Relaxed structures from a DFT study of these cases:
- a Si dangling bond (backed by three C) with added S near the interface of SiO2 on the polar faces of 4H-SiC
- a Si dangling bond (backed by three C) near the interface of SiO2 on the polar faces of 4H-SiC

They can include metastable forms and reference structures, such as a clean host or a free molecule. Learned potentials proposed many of the starting structures, and made any amorphous part.

A periodic cell (C91H7O63SSi120, net moment 1 μB), relaxed in r2SCAN:
282
Lattice="11.0972 0 0 -0.4268 11.089 0 -0.8096 0.6209 25.9901" pbc="T T T"
C 4.053 4.634 0.494
C 4.928 1.632 0.645
C 3.167 7.62 0.628
C 7.957 1.037 0.735
C 0.967 5.297 0.726
C 6.154 6.858 0.697
C 8.271 9.023 0.699
C 10.846 0.107 0.759
C 1.88 2.377 0.755
C 10.009 3.046 0.783
C 7.027 3.884 0.775
C 9.179 6.061 0.81
C 0.177 8.283 0.801
C 5.301 9.81 0.778
C 2.314 10.555 0.754
Si 3.62 2.896 1.225
Si 2.748 5.848 1.167
Si 6.591 2.17 1.346
Si 5.731 5.124 1.286
Si 7.849 7.316 1.348
Si 4.874 8.079 1.329
Si 1.89 8.812 1.337
Si 7.029 10.316 1.268
Si 1.454 0.655 1.373
Si 0.6 3.574 1.38
Si 8.732 4.312 1.386
Si -0.232 6.579 1.432
Si 9.977 9.495 1.373
Si 4.03 11.038 1.355
Si 9.629 1.36 1.492
C 2.742 5.835 3.127
C 6.588 2.144 3.235
C 3.612 2.892 3.159
C 5.721 5.103 3.192
C 7.869 7.31 3.234
C 4.872 8.062 3.215
C 1.897 8.796 3.228
C 7.027 10.304 3.193
C 4.029 11.028 3.236
C 1.459 0.661 3.255
C 9.594 1.382 3.329
C 0.609 3.601 3.262
C 8.728 4.348 3.263
C -0.231 6.563 3.288
C 9.991 9.514 3.258
Si 3.176 1.169 3.848
Si 5.302 3.379 3.839
Si 2.329 4.117 3.82
Si 4.442 6.33 3.822
Si 1.486 7.063 3.85
Si 6.586 8.561 3.837
Si 6.164 0.422 3.86
Si 0.202 1.888 3.92
Si 8.291 2.625 3.891
Si 10.436 4.836 3.894
Si 7.43 5.585 3.855
Si 9.573 7.796 3.888
Si 3.599 9.297 3.857
Si 0.61 10.018 3.874
Si 8.719 10.746 3.899
C 5.303 3.369 5.743
C 2.325 4.113 5.736
C 4.447 6.327 5.731
C 1.476 7.061 5.75
C 6.583 8.552 5.742
C 6.16 0.41 5.758
C 3.172 1.159 5.751
C 0.19 1.887 5.798
C 8.288 2.625 5.777
C 10.429 4.839 5.778
C 7.434 5.584 5.753
C 9.573 7.798 5.774
C 3.598 9.29 5.751
C 0.61 10.018 5.769
C 8.715 10.753 5.785
Si 1.471 0.654 6.399
Si 9.571 1.395 6.402
Si 6.578 2.134 6.386
Si 3.599 2.879 6.375
Si 0.62 3.616 6.394
Si 8.718 4.35 6.387
Si 5.724 5.094 6.37
Si 2.749 5.833 6.377
Si -0.235 6.567 6.385
Si 7.858 7.313 6.374
Si 4.873 8.054 6.367
Si 1.897 8.787 6.382
Si 9.999 9.525 6.397
Si 7.006 10.269 6.395
Si 4.024 11.011 6.382
C 1.466 0.651 8.289
C 9.568 1.4 8.287
C 6.576 2.127 8.279
C 3.596 2.868 8.266
C 0.616 3.613 8.283
C 8.719 4.346 8.271
C 5.725 5.089 8.264
C 2.744 5.831 8.27
C -0.241 6.569 8.272
C 7.855 7.312 8.26
C 4.871 8.051 8.262
C 1.895 8.784 8.271
C 9.995 9.531 8.28
C 7.004 10.268 8.287
C 4.018 11.002 8.277
Si 7.865 0.904 8.92
Si 4.867 1.633 8.915
Si 1.894 2.381 8.916
Si 10.006 3.121 8.919
Si 7.011 3.853 8.892
Si 4.013 4.59 8.897
Si 1.042 5.335 8.912
Si 9.136 6.076 8.881
Si 6.146 6.822 8.888
Si 3.171 7.554 8.915
Si 0.186 8.301 8.894
Si 8.285 9.034 8.905
Si 5.295 9.771 8.915
Si 2.316 10.502 8.92
Si -0.678 11.261 8.912
C 7.869 0.906 10.827
C 4.862 1.619 10.82
C 1.894 2.38 10.807
C 10.013 3.125 10.83
C 7.014 3.845 10.781
C 4.005 4.581 10.787
C 1.04 5.338 10.81
C 9.125 6.073 10.761
C 6.138 6.818 10.779
C 3.172 7.554 10.826
C 0.179 8.305 10.771
C 8.281 9.033 10.801
C 5.296 9.768 10.818
C 2.308 10.493 10.82
C -0.685 11.27 10.804
Si 1.457 0.658 11.416
Si 6.567 2.124 11.42
Si 8.722 4.357 11.409
Si 5.715 5.077 11.35
Si 2.749 5.825 11.45
Si -0.264 6.577 11.361
Si 7.846 7.296 11.391
Si 10 9.538 11.398
Si 7.002 10.265 11.44
Si 9.575 1.412 11.469
Si 3.594 2.861 11.456
Si 0.633 3.617 11.473
Si 4.878 8.05 11.464
Si 1.871 8.767 11.456
Si 4.007 10.976 11.469
C 5.711 5.06 13.193
C -0.272 6.611 13.19
C 1.455 0.656 13.271
C 6.552 2.114 13.314
C 8.85 4.383 13.28
C 7.844 7.283 13.293
C 9.994 9.553 13.265
C 7.002 10.274 13.328
C 3.621 2.847 13.37
C 0.69 3.608 13.379
C 2.778 5.828 13.356
C 4.893 8.05 13.403
C 1.853 8.749 13.376
C 4.001 10.947 13.387
C 9.579 1.433 13.461
Si 7.393 5.533 13.746
Si 9.569 7.811 13.826
Si 3.158 1.117 13.944
Si 8.223 2.674 13.853
Si 5.319 3.379 13.942
Si 4.515 6.296 13.914
Si 1.395 6.983 13.943
Si 0.594 10.03 13.92
Si 8.715 10.756 13.939
Si 6.13 0.393 13.961
Si 0.241 1.892 14.013
Si 2.377 4.104 14.009
Si -0.488 4.933 14.018
Si 6.616 8.545 13.984
Si 3.543 9.209 14.049
C 8.108 4.234 14.829
O 9.45 7.962 15.445
O 4.864 6.154 15.513
O 6.067 0.463 15.579
O 2.97 1.001 15.574
O 5.396 3.584 15.568
O 2.468 4.153 15.629
H 8.847 4.48 15.596
O 6.938 8.6 15.614
O 0.64 10.226 15.561
O 8.706 10.538 15.568
O 0.45 1.681 15.667
O 3.364 9.016 15.668
S 0.563 6.153 15.779
Si 8.445 9.031 16.139
Si 1.548 0.556 16.235
Si 5.147 4.889 16.517
Si 2.367 5.178 16.967
Si 6.265 0.802 17.141
H 10.446 1.756 17.131
O 2.702 6.8 17.113
Si 3.19 8.314 17.141
O 7.472 1.868 17.271
O 3.888 4.676 17.485
O 6.324 5.236 17.577
O 8.787 8.986 17.69
O 1.683 0.436 17.832
O 4.919 1.462 17.767
O 4.668 8.334 17.764
O 6.224 10.495 17.882
O 10.013 1.493 17.954
O 2.163 9.14 18.09
O 1.5 4.593 18.237
Si 8.63 2.193 18.359
O 8.81 3.81 18.44
O 9.002 6.511 18.651
Si 5.689 9.169 18.659
Si 8.454 8.01 18.933
Si 1.532 10.354 18.953
Si 4.572 2.262 19.145
O 6.849 8.129 19.083
Si 5.915 5.07 19.18
O 3.008 2.634 19.255
O 5.511 3.524 19.404
Si 8.749 5.101 19.424
Si 1.9 3.759 19.574
H 4.908 6.012 19.652
O 0.121 10.049 19.67
O 8.153 1.528 19.762
O 4.944 9.659 19.989
O 0.554 3.038 20.141
O 7.271 5.249 20.057
O 2.553 10.705 20.181
O 4.979 1.241 20.326
O 9.137 8.582 20.264
O 9.821 4.89 20.609
Si 4.099 10.831 20.683
O 2.435 4.722 20.806
Si -0.967 9.723 20.818
Si -0.482 3.627 21.248
Si 8.684 1.206 21.252
O 9.248 11.006 21.265
O 9.57 2.492 21.705
O 1.052 6.745 21.738
Si 1.669 5.289 22.122
O -0.224 9.07 22.106
O 7.379 0.969 22.21
O 4.541 10.71 22.239
O 0.439 4.247 22.453
Si 0.193 7.661 22.757
Si 5.653 11.559 23.072
O 9.967 6.809 23.201
O 2.554 5.539 23.462
O 5.25 1.601 23.847
O 8.836 4.463 24.099
O 1.136 7.911 24.059
O 4.081 3.703 24.219
O 9.763 2.031 24.312
O 5.087 5.985 24.312
O 3.933 8.174 24.271
O 6.673 8.252 24.278
O 2.387 10.108 24.334
O 8.719 10.366 24.334
O 6.18 10.672 24.305
O 0.002 11.244 24.331
O 2.634 1.571 24.361
Si 9.593 5.882 24.465
Si 3.671 5.187 24.585
Si 4.079 2.209 24.748
Si 5.321 7.51 24.818
Si 2.438 8.554 24.767
Si 7.319 9.673 24.833
Si 1.502 11.314 24.899
Si 9.633 11.625 24.882
Si 8.799 3.123 25.042
O 7.45 2.138 25.329
O -0.095 5.661 25.286
O 8.548 6.765 25.352
H 0.987 3.01 25.649
H 6.25 4.491 25.67
H -0.654 8.856 25.696
H 4.462 10.441 25.675

A periodic cell (C91H7O63SSi120, net moment 1 μB), relaxed in r2SCAN:
282
Lattice="11.0972 0 0 -0.4268 11.089 0 -0.8096 0.6209 25.9901" pbc="T T T"
C 4.052 4.633 0.5
C 4.923 1.632 0.637
C 3.161 7.622 0.621
C 7.95 1.039 0.727
C 1.876 2.379 0.748
C 0.961 5.299 0.718
C 6.148 6.861 0.693
C 8.267 9.024 0.695
C 2.308 10.557 0.747
C 10.841 0.109 0.752
C 10.003 3.049 0.775
C 7.022 3.887 0.769
C 9.173 6.064 0.804
C 0.173 8.286 0.793
C 5.293 9.813 0.773
Si 3.615 2.895 1.224
Si 2.743 5.85 1.163
Si 6.585 2.172 1.339
Si 5.728 5.128 1.287
Si 7.844 7.319 1.344
Si 4.867 8.082 1.325
Si 1.885 8.815 1.333
Si 7.023 10.318 1.26
Si 1.449 0.658 1.368
Si 0.595 3.576 1.373
Si 8.727 4.314 1.38
Si -0.236 6.582 1.425
Si 9.973 9.497 1.368
Si 4.023 11.04 1.351
Si 9.623 1.362 1.484
C 2.737 5.839 3.118
C 1.455 0.665 3.25
C 6.581 2.147 3.226
C 3.607 2.894 3.154
C 5.715 5.108 3.188
C 7.863 7.315 3.226
C 4.865 8.068 3.209
C 1.891 8.802 3.223
C 7.021 10.308 3.182
C 4.021 11.033 3.231
C 9.589 1.384 3.32
C 0.606 3.605 3.253
C 8.723 4.353 3.253
C -0.235 6.568 3.279
C 9.987 9.518 3.25
Si 3.171 1.175 3.848
Si 5.296 3.383 3.834
Si 2.327 4.122 3.813
Si 7.425 5.59 3.846
Si 4.434 6.337 3.816
Si 1.483 7.069 3.843
Si 6.578 8.568 3.828
Si 6.157 0.425 3.852
Si 0.197 1.891 3.912
Si 8.285 2.628 3.88
Si 10.432 4.84 3.883
Si 9.569 7.801 3.88
Si 3.592 9.303 3.856
Si 0.605 10.023 3.872
Si 8.712 10.747 3.889
C 6.153 0.412 5.746
C 5.296 3.376 5.736
C 2.327 4.121 5.727
C 7.426 5.591 5.739
C 4.437 6.339 5.721
C 1.477 7.07 5.741
C 6.573 8.561 5.728
C 3.168 1.169 5.753
C 0.186 1.893 5.788
C 8.281 2.627 5.761
C 10.427 4.845 5.763
C 9.569 7.803 5.763
C 3.59 9.3 5.752
C 0.606 10.026 5.768
C 8.708 10.751 5.771
Si 1.466 0.664 6.4
Si 9.563 1.392 6.38
Si 6.569 2.133 6.37
Si 3.596 2.889 6.381
Si 0.624 3.625 6.377
Si 8.711 4.356 6.366
Si 5.712 5.106 6.354
Si 2.745 5.84 6.377
Si -0.233 6.574 6.367
Si 7.847 7.323 6.356
Si 4.866 8.063 6.364
Si 1.891 8.794 6.385
Si 9.994 9.528 6.393
Si 6.998 10.274 6.388
Si 4.019 11.021 6.385
C 8.713 4.353 8.243
C 5.706 5.107 8.239
C -0.232 6.579 8.245
C 7.841 7.33 8.231
C 1.462 0.666 8.291
C 9.56 1.39 8.254
C 6.563 2.123 8.253
C 3.595 2.883 8.283
C 0.626 3.626 8.257
C 2.739 5.839 8.277
C 4.864 8.061 8.261
C 1.888 8.794 8.277
C 9.992 9.534 8.278
C 6.995 10.277 8.28
C 4.014 11.016 8.283
Si 6.974 3.854 8.834
Si 9.14 6.111 8.821
Si 7.857 0.915 8.911
Si 4.865 1.647 8.934
Si 1.89 2.398 8.926
Si 10.022 3.105 8.851
Si 4.012 4.607 8.918
Si 1.034 5.344 8.912
Si 6.141 6.827 8.881
Si 3.166 7.562 8.918
Si 0.179 8.3 8.9
Si 8.277 9.044 8.899
Si 5.289 9.78 8.918
Si 2.312 10.517 8.921
Si -0.683 11.264 8.907
C 10.033 3.095 10.714
C 6.963 3.844 10.685
C 9.132 6.118 10.669
C 7.861 0.919 10.821
C 1.886 2.406 10.834
C 4.01 4.607 10.83
C 1.028 5.343 10.827
C 6.136 6.824 10.775
C 3.165 7.562 10.83
C 0.17 8.297 10.792
C 8.273 9.043 10.794
C 5.287 9.777 10.823
C 2.304 10.514 10.816
C -0.688 11.273 10.8
C 4.862 1.643 10.861
Si 8.71 4.352 11.107
Si 1.45 0.671 11.419
Si 6.588 2.158 11.447
Si 5.747 5.087 11.387
Si -0.289 6.564 11.387
Si 7.846 7.297 11.38
Si 1.869 8.787 11.441
Si 9.99 9.544 11.399
Si 6.998 10.277 11.438
Si 9.568 1.426 11.456
Si 3.584 2.892 11.497
Si 0.584 3.622 11.471
Si 2.736 5.843 11.475
Si 4.876 8.053 11.464
Si 4.003 10.992 11.482
C 8.721 4.338 12.83
C 1.455 0.672 13.276
C 5.791 5.07 13.264
C -0.339 6.542 13.282
C 7.846 7.271 13.27
C 1.845 8.772 13.334
C 9.988 9.563 13.272
C 6.995 10.279 13.324
C 9.567 1.456 13.438
C 6.605 2.167 13.376
C 3.575 2.903 13.446
C 0.552 3.631 13.437
C 2.752 5.853 13.405
C 4.887 8.044 13.406
C 4.002 10.97 13.406
Si 7.608 5.436 13.797
Si 9.53 7.825 13.822
Si 8.334 2.881 13.887
Si 10.17 4.802 13.873
Si 4.541 6.286 13.943
Si 1.358 7.046 13.947
Si 0.589 10.041 13.908
Si 8.7 10.785 13.932
Si 6.151 0.426 13.972
Si 3.148 1.137 13.963
Si 0.209 1.875 14.012
Si 5.336 3.398 13.955
Si 6.618 8.532 13.963
Si 3.536 9.207 14.038
Si 2.257 4.162 14.059
C 8.687 4.413 15.154
O 9.37 7.947 15.445
O 0.643 10.233 15.55
O 6.057 0.444 15.593
O 2.956 1.025 15.597
O 5.532 3.591 15.585
O 4.836 6.13 15.563
O 6.893 8.611 15.605
O 8.684 10.544 15.568
O 0.426 1.671 15.675
O 2.165 4.337 15.695
O 3.34 8.941 15.661
S 0.644 6.994 15.949
Si 8.394 9.044 16.136
Si 1.532 0.554 16.235
H 8.666 4.458 16.24
Si 5.239 4.876 16.527
Si 6.255 0.775 17.15
H 10.415 1.743 17.109
Si 2.493 5.065 17.111
Si 3.158 8.261 17.132
O 2.707 6.688 17.151
O 7.471 1.827 17.299
O 3.97 4.499 17.458
O 6.341 5.258 17.644
O 8.747 8.975 17.687
O 4.917 1.46 17.774
O 4.627 8.259 17.774
O 1.262 11.489 17.832
O 6.168 10.451 17.889
O 10.026 1.514 17.966
O 2.139 9.073 18.096
O 1.562 4.576 18.338
Si 8.625 2.167 18.383
O 8.772 3.786 18.513
O 8.994 6.495 18.68
Si 5.651 9.115 18.657
Si 8.429 7.997 18.932
Si 1.521 10.314 18.946
O 6.821 8.081 19.072
Si 4.598 2.228 19.172
Si 5.931 5.041 19.242
O 3.034 2.604 19.32
O 5.545 3.487 19.443
Si 8.747 5.093 19.471
Si 1.919 3.706 19.675
H 4.879 5.947 19.693
O 0.106 10.019 19.658
O 8.155 1.473 19.772
O 4.913 9.586 19.997
O 7.274 5.253 20.125
O 0.558 3.002 20.202
O 2.547 10.669 20.17
O 5.004 1.179 20.325
O 9.097 8.592 20.261
O 9.842 4.885 20.634
Si 4.092 10.778 20.687
Si -0.978 9.708 20.814
O 2.453 4.669 20.895
Si 8.676 1.179 21.269
Si -0.495 3.61 21.29
O 9.266 11 21.288
O 9.535 2.488 21.715
O 1.049 6.712 21.753
O -0.224 9.046 22.087
O 7.367 0.938 22.214
Si 1.655 5.266 22.182
O 4.533 10.669 22.242
O 0.421 4.226 22.501
Si 0.188 7.647 22.758
Si 5.635 11.537 23.073
O 9.956 6.803 23.195
O 2.528 5.538 23.517
O 5.227 1.589 23.826
O 8.825 4.462 24.09
O 1.128 7.915 24.055
O 4.085 3.704 24.214
O 9.754 2.031 24.307
O 5.08 5.987 24.311
O 3.926 8.176 24.264
O 6.665 8.253 24.271
O 2.379 10.111 24.326
O 8.708 10.369 24.326
O 6.166 10.67 24.317
O -0.006 11.243 24.322
O 2.622 1.576 24.354
Si 9.581 5.881 24.462
Si 3.673 5.182 24.608
Si 4.07 2.207 24.741
Si 5.314 7.513 24.815
Si 2.432 8.557 24.763
Si 7.313 9.671 24.833
Si 1.493 11.317 24.894
Si 9.626 11.626 24.878
Si 8.79 3.123 25.037
O 7.437 2.143 25.319
O -0.105 5.664 25.278
O 8.537 6.765 25.345
H 0.984 3.011 25.643
H 6.244 4.496 25.665
H -0.657 8.86 25.688
H 4.45 10.443 25.67

A periodic cell (C91H7O63SSi120, charge +1), relaxed in r2SCAN:
282
Lattice="11.0972 0 0 -0.4268 11.089 0 -0.8096 0.6209 25.9901" pbc="T T T"
C 4.059 4.633 0.498
C 4.93 1.633 0.641
C 3.169 7.623 0.621
C 7.959 1.038 0.731
C 0.97 5.299 0.721
C 6.157 6.861 0.694
C 8.275 9.025 0.695
C 10.849 0.109 0.755
C 1.884 2.38 0.753
C 10.012 3.048 0.778
C 7.032 3.887 0.772
C 9.182 6.064 0.809
C 0.182 8.287 0.798
C 5.303 9.813 0.777
C 2.316 10.558 0.751
Si 3.624 2.897 1.224
Si 2.753 5.851 1.16
Si 6.594 2.172 1.339
Si 5.737 5.128 1.284
Si 7.852 7.319 1.343
Si 4.876 8.083 1.324
Si 1.894 8.816 1.333
Si 7.032 10.318 1.261
Si 1.457 0.659 1.369
Si 0.604 3.576 1.374
Si 8.737 4.314 1.381
Si -0.226 6.583 1.428
Si 9.981 9.497 1.368
Si 4.032 11.04 1.352
Si 9.632 1.362 1.486
C 2.749 5.841 3.121
C 6.594 2.148 3.231
C 3.619 2.896 3.157
C 5.728 5.109 3.19
C 7.876 7.316 3.231
C 4.878 8.069 3.213
C 1.904 8.803 3.227
C 7.034 10.308 3.188
C 4.034 11.033 3.235
C 1.467 0.666 3.254
C 9.601 1.386 3.326
C 0.618 3.607 3.257
C 8.736 4.354 3.259
C -0.222 6.569 3.286
C 9.999 9.519 3.255
Si 3.183 1.176 3.845
Si 5.309 3.384 3.832
Si 2.34 4.123 3.811
Si 7.438 5.592 3.846
Si 4.448 6.338 3.814
Si 1.496 7.07 3.843
Si 6.592 8.568 3.829
Si 6.171 0.426 3.851
Si 0.209 1.894 3.912
Si 8.298 2.631 3.883
Si 10.445 4.842 3.885
Si 9.581 7.802 3.881
Si 3.606 9.304 3.855
Si 0.618 10.024 3.871
Si 8.726 10.749 3.89
C 6.171 0.414 5.75
C 5.312 3.378 5.738
C 2.342 4.123 5.731
C 7.444 5.594 5.746
C 4.453 6.34 5.725
C 1.492 7.071 5.747
C 6.592 8.561 5.737
C 3.183 1.169 5.754
C 0.201 1.897 5.793
C 8.298 2.632 5.771
C 10.443 4.849 5.771
C 9.585 7.805 5.772
C 3.607 9.301 5.756
C 0.621 10.028 5.773
C 8.725 10.754 5.778
Si 1.481 0.668 6.396
Si 9.579 1.395 6.382
Si 6.586 2.136 6.369
Si 3.612 2.889 6.375
Si 0.641 3.627 6.376
Si 8.729 4.362 6.372
Si 5.73 5.107 6.351
Si 2.762 5.84 6.373
Si -0.216 6.577 6.367
Si 7.867 7.323 6.362
Si 4.885 8.064 6.361
Si 1.906 8.797 6.381
Si 10.011 9.531 6.394
Si 7.016 10.276 6.389
Si 4.037 11.024 6.379
C 5.729 5.109 8.24
C 1.477 0.671 8.293
C 9.578 1.393 8.262
C 6.583 2.128 8.258
C 3.613 2.881 8.281
C 0.645 3.63 8.266
C 8.735 4.362 8.264
C 2.759 5.839 8.283
C -0.212 6.583 8.26
C 7.867 7.329 8.252
C 4.887 8.062 8.262
C 1.905 8.797 8.284
C 10.011 9.535 8.29
C 7.015 10.28 8.287
C 4.035 11.019 8.281
Si 6.994 3.857 8.837
Si 9.168 6.116 8.841
Si 7.874 0.92 8.912
Si 4.885 1.649 8.929
Si 1.91 2.4 8.923
Si 10.041 3.106 8.856
Si 4.039 4.601 8.903
Si 1.054 5.345 8.906
Si 6.162 6.828 8.884
Si 3.191 7.566 8.905
Si 0.196 8.305 8.899
Si 8.294 9.048 8.906
Si 5.308 9.784 8.913
Si 2.332 10.527 8.908
Si -0.665 11.268 8.909
C 10.054 3.098 10.725
C 6.99 3.849 10.692
C 9.173 6.127 10.728
C 7.877 0.927 10.828
C 1.905 2.41 10.838
C 4.048 4.595 10.812
C 6.161 6.825 10.784
C 3.192 7.565 10.817
C 0.193 8.305 10.821
C 8.29 9.048 10.808
C 5.306 9.783 10.822
C 2.326 10.53 10.804
C -0.672 11.274 10.808
C 4.882 1.646 10.861
C 1.057 5.345 10.852
Si 8.733 4.345 11.123
Si 1.466 0.675 11.417
Si 5.774 5.087 11.389
Si 2.796 5.83 11.428
Si -0.232 6.577 11.363
Si 7.861 7.311 11.405
Si 1.909 8.811 11.403
Si 9.996 9.556 11.417
Si 7.012 10.287 11.44
Si 9.582 1.427 11.46
Si 6.602 2.164 11.453
Si 3.606 2.888 11.493
Si 0.602 3.614 11.479
Si 4.899 8.062 11.455
Si 4.024 10.999 11.475
C 8.729 4.331 12.846
C 1.466 0.667 13.276
C 5.816 5.069 13.272
C 2.831 5.82 13.338
C 7.842 7.278 13.298
C 1.881 8.806 13.292
C 9.992 9.573 13.295
C 7.003 10.29 13.325
C 9.575 1.462 13.441
C 6.605 2.175 13.391
C 3.587 2.9 13.444
C 0.567 3.632 13.445
C 4.895 8.056 13.396
C 4.012 10.978 13.401
C -0.352 6.542 13.549
Si 7.621 5.431 13.816
Si 1.572 7.071 13.776
Si 8.328 2.867 13.899
Si 10.158 4.736 13.914
Si 4.591 6.297 13.931
Si 9.477 7.883 13.897
Si 0.595 10.045 13.913
Si 6.155 0.433 13.976
Si 3.155 1.137 13.969
Si 0.218 1.867 14.015
Si 5.336 3.407 13.979
Si 6.608 8.554 13.973
Si 3.566 9.229 14.039
Si 8.695 10.805 13.952
Si 2.28 4.151 14.056
C 8.679 4.377 15.177
S 0.447 6.684 15.416
O 9.286 8.027 15.502
O 6.033 0.444 15.588
O 2.954 1.014 15.599
O 5.476 3.633 15.612
O 4.825 6.177 15.559
O 6.82 8.663 15.618
O 3.296 8.93 15.645
O 0.66 10.208 15.553
O 8.637 10.596 15.59
O 0.426 1.653 15.672
O 2.217 4.314 15.69
Si 1.531 0.542 16.244
Si 8.304 9.113 16.186
H 8.648 4.409 16.263
Si 5.224 4.936 16.547
O 2.398 6.728 16.98
H 10.394 1.753 17.12
Si 2.449 5.09 17.102
Si 3.052 8.236 17.109
Si 6.204 0.742 17.157
O 7.439 1.77 17.32
O 3.946 4.67 17.505
O 6.337 5.278 17.658
O 8.645 9.027 17.737
O 4.871 1.455 17.752
O 4.501 8.143 17.793
O 1.23 11.49 17.839
O 6.036 10.381 17.858
O 10.001 1.514 17.97
O 2.051 9.07 18.065
O 1.514 4.575 18.31
Si 8.594 2.157 18.391
O 8.734 3.782 18.495
Si 5.538 9.044 18.646
O 8.943 6.511 18.682
Si 8.347 8.001 18.955
Si 1.457 10.304 18.953
O 6.731 8.037 19.059
Si 4.565 2.216 19.157
O 3.007 2.621 19.274
Si 5.915 5.03 19.259
O 5.525 3.469 19.408
Si 8.724 5.091 19.463
O 0.036 9.997 19.639
Si 1.889 3.71 19.657
H 4.869 5.925 19.736
O 8.134 1.469 19.781
O 4.81 9.538 19.98
O 7.26 5.226 20.139
O 0.538 2.995 20.19
O 2.483 10.652 20.176
O 4.953 1.151 20.297
O 9.006 8.602 20.287
O 9.84 4.886 20.604
Si 4.037 10.757 20.684
Si 10.066 9.698 20.821
O 2.432 4.676 20.865
Si 8.658 1.185 21.281
Si -0.509 3.613 21.282
O 9.247 11.008 21.303
O 9.514 2.5 21.713
O 1.05 6.718 21.747
O -0.25 9.034 22.073
O 7.344 0.942 22.214
Si 1.651 5.268 22.169
O 4.518 10.66 22.227
O 0.414 4.231 22.485
Si 0.187 7.647 22.755
Si 5.619 11.524 23.07
O 9.963 6.796 23.197
O 2.534 5.526 23.501
O 5.213 1.57 23.829
O 1.135 7.927 24.045
O 8.832 4.461 24.095
O 4.098 3.701 24.216
O 9.763 2.03 24.307
O 5.084 5.987 24.309
O 3.934 8.178 24.264
O 6.678 8.245 24.274
O 2.392 10.118 24.33
O 8.707 10.373 24.326
O 6.159 10.653 24.306
O -0.002 11.233 24.327
O 2.614 1.586 24.363
Si 9.589 5.878 24.467
Si 3.678 5.18 24.599
Si 4.068 2.206 24.745
Si 5.321 7.511 24.814
Si 2.44 8.562 24.759
Si 7.315 9.669 24.83
Si 1.497 11.318 24.897
Si 9.631 11.624 24.878
Si 8.797 3.121 25.038
O 7.445 2.139 25.322
O -0.093 5.664 25.281
O 8.55 6.766 25.351
H 0.992 3.012 25.647
H 6.254 4.496 25.667
H -0.648 8.859 25.692
H 4.461 10.445 25.674
